Computed values

crystal & case & functional & closest-contact distance between adsorbate Si and surface S atoms not bonded to each other [angstrom] & largest change in silicon-hydrogen bond length on adsorption [angstrom] \\
\hline
SiH$_4$ on an isolated monolayer of MoS$_2$ & non-dissociative adsorption, θ = 0.72 nm⁻² & r2SCAN+rVV10 & 3.46 & 0.002 \\